{"compound": "rhombohedral SrCd2As2O8", "space_group": "R-3", "method": "PBEsol", "average electron effective mass [m_e]": 0.28}
{"compound": "orthorhombic BaCaCdO3", "space_group": "Cmcm", "method": "LDA", "average electron effective mass [m_e]": 0.40}